DFT results

At the DFT (PBEsol) level, monoclinic HgCd2MgTe4 (space group P2/m) shows a mean Cd-site bond distance (CN = 6) of 2.997 Å.